Simulation summary

With PET-OMAD-S (machine-learned potential), we obtain for Rb6Se2Te in Immm, orthorhombic a transverse acoustic velocity vT in polycrystalline form of 1.351 km/s and an elastic Debye temperature θD of 127.0 K.